Cu (Fm-3m), interstitial P, another low site, P next to 7 Cu, 1.56 Å from the nearest ideal Cu site by r2SCAN → minimum P-Cu distance 2.09 Å